Calculated properties

Formula, Space group, System, Method, Computed band gap [eV]
Ga5HgY3, #189, NM calculation, r2SCAN meta-GGA, 0.00